Simulation summary

[PBE] rhombohedral NaSbSSe [R3m] (remark: doubtful): hole mass (harmonic mean over directions) = 0.698 m_e